Simulation summary

* thermal Ir ALD on Ir(111) using Ir(EtCp)(CO)2 followed by N₂O, doses: 10 Pa for 2 s then 100 Pa for 10 s, with 5 s purges: a mean-field microkinetic model on optB88-vdW//rev-vdW-DF2 (worse than guessing on published processes) (remark: this model missed its lab check; the precursor already loosens a ligand as it lands; the model has no sink for the precursor's carbon, so any that stays limits growth; unlimited, CVD-like growth from an endless supply of gas, with solid C favoured; the outcome rests on a by-product's vapour pressure, which is very unsure) net GPC (Ir, 400 °C) 300 atoms/nm²
* three-step thermal ALD of IrSi (Ir(CH₂CHCH₂)(CO)₃/SiH₄/H₂) on the Si termination of IrSi(011) (axis convention b < a < c), doses: 10 Pa for 2 s then 100 Pa for 10 s then 100 Pa for 10 s, with 5 s purges: a mean-field microkinetic model on RPBE//rev-vdW-DF2 (worse than guessing on published processes) (remark: this model missed its lab check; growth from the precursor alone may be false; the model has no sink for the precursor's carbon, so any that stays limits growth; unlimited, CVD-like growth from an endless supply of gas, off the film's composition, with solid C favoured; the amount may depend on the film's assumed reach) net GPC (Ir, 300 °C) 11 atoms/nm², net GPC (Si, 300 °C) 18 atoms/nm²